Within r2SCAN meta-GGA, an O atom (bonded to 3 Ga at 1.85 to 1.96 Å) in amorphous Ga2O3 (defect-free, quenched sample 5) (remark: such values missed their lab check; a learned potential made the glass) is found to have a quadrupole coupling C_Q of ¹⁷O of 5.03 MHz and a field-gradient asymmetry η of 0.79.